crystal & system & functional & remark & result \\
\hline
SiH3(NiPr2) adsorbed on dried amorphous SiO2, with strained, exposed Si and 1.4 free OH per nm² & coverage 0.69 per nm², intact & HSE06-D3//r²SCAN+rVV10 & the same calculation in r2SCAN+rVV10 missed its lab check; one small patch, and a learned potential made the glass; the surface is metastable, as it has a lower form; at best metastable, as a reacted form is lower in r2SCAN+rVV10 & adsorption energy (negative if bound) -1.53 eV \\
gaseous Pt(O2CH)⁻ & rearranged, anion of: (formato)platinum & ωB97M-V//ωB97X-D3(BJ) & - & ground-state spin multiplicity 1 \\